Computed values

## rhombohedral Al4P3Sb [R3m], +2% axial strain in the [0001] direction
GFN1-xTB (tight binding) results
atomic volume: 22.4 Å^3/atom

## PbTiSe3, sheet
DFT-LDA results
remark: doubtful
WF: 5.73 eV